DFT results

pseudobrookite iron(III) titanate | HSE06, on the structure from r²SCAN+U | electronic permittivity: 5.18
monoclinic Li6Mg3CrGe2O12 (space group Pm) | HSE06, on the structure from r²SCAN+U | electronic permittivity: 2.86
triclinic Na4Cu2TiGeO8 (space group P-1) | HSE06, on the structure from r²SCAN+U | electronic permittivity: 3.78
rhombohedral CaScTaNbO3N3 (space group R3) | HSE06 hybrid DFT | electronic permittivity: 6.44 | lowest optical vibration at Γ: 132 cm⁻¹ | highest vibration at Γ, with the longitudinal shift: 968 cm⁻¹